Calculated properties

[DFT (r2SCAN)] RuCuO3 (#148) (remark: doubtful: a missing or small moment may come from starting with too little spin, or none): calculated band gap = 0.00 eV